Computed values

Q: What does MS-PBEl give for β-Nb2N (P-31m)?
A: The cell volume per atom is 13.4 A^3/atom.